First-principles data

Crystal & Symmetry & experiment & Theory & Remark & net spin moment [Bohr magnetons per atom] \\
\hline
ZrW2O8 & P213 & - & r²SCANh & - & 0.00 \\
ScLiS$_{2}$ & R-3m & - & HSE06 hybrid DFT & - & 0.00 \\
IrCoCa$_{2}$O$_{6}$ & P2$_{1}$/c & - & r2SCAN meta-GGA & - & 0.00 \\
NiCoZr$_{2}$ & Fm-3m & - & r2SCAN meta-GGA & - & 0.04 \\
K2Pd2Sn & Immm & - & r²SCAN+rVV10 & - & 0.00 \\
Ni3Si & Pm-3m & - & r2SCAN meta-GGA & - & 0.00 \\
LiBaSb & P63/mmc & - & r2SCAN meta-GGA & - & 0.00 \\
KZrSnF7 & Pnma & - & PBE0 & - & 0.00 \\
Fe3Rh & P4/mmm & Fe0.75Rh0.25 (alloy): saturation moment per atom = 2.39 μB (0 K) & r2SCAN meta-GGA & - & 2.41 \\
In$_{4}$PtLa & Cmcm & - & r2SCAN meta-GGA & - & 0.00 \\
Lu2Hf2O7 & C2/m & - & r2SCAN meta-GGA & - & 0.00 \\
Mg$_{2}$SrO$_{3}$ & P-3m1 & - & r2SCAN meta-GGA & - & 0.00 \\
GaNi$_{3}$Mn & I4/m & - & r2SCAN meta-GGA & - & 0.92 \\
CaCd2Se3 & Imm2 & - & r²SCAN+rVV10 & - & 0.00 \\
Y5SeS4 & I4/m & - & r2SCAN meta-GGA & - & 0.00 \\
Nb2C & Pnma & - & r2SCAN meta-GGA & - & 0.00 \\
DyPt2Ge2 & I4/mmm & - & r²SCAN+rVV10 & 4f moments left out & 0.00 \\
WTi$_{2}$Sc & Fm-3m & - & DFT (PBEsol) & - & 0.00 \\
chalcopyrite InCuTe$_{2}$ & - & - & r2SCAN meta-GGA & - & 0.00 \\
CrVNb & Imma & - & r2SCAN meta-GGA & the magnetic order is undecided & 0.00 \\
YSbTe & Pnma & - & r²SCAN+rVV10 & - & 0.00 \\
MgNa$_{2}$GeTe$_{4}$ & I-42m & - & r2SCAN meta-GGA & - & 0.00 \\
Ni$_{3}$CuO$_{6}$ & P-1 & - & r²SCANh & the magnetic order is undecided & 0.10 \\
Sn$_{2}$HfO$_{4}$ & P4$_{2}$/mbc & - & r²SCAN+rVV10 & - & 0.00 \\
MoW$_{7}$Se$_{16}$ & P-6m2 & - & r²SCAN+rVV10 & - & 0.00 \\
Pd$_{6}$La$_{2}$Sb & R-3m & - & r2SCAN meta-GGA & - & 0.00 \\
MoO2 & Pnma & - & HSE06 hybrid DFT & - & 0.00 \\
SnCa$_{3}$Te$_{4}$ & R-3m & - & r2SCAN meta-GGA & - & 0.00 \\
La2BeO4 & Pnma & - & r2SCAN meta-GGA & - & 0.00 \\
SrAgBi & P63/mmc & - & r2SCAN meta-GGA & - & 0.00 \\
pyrochlore Zr$_{2}$Gd$_{2}$O$_{7}$ & - & - & r²SCANh & - & 0.00 \\
MgCrVO4 & Imma & - & r2SCAN meta-GGA & - & 0.14 \\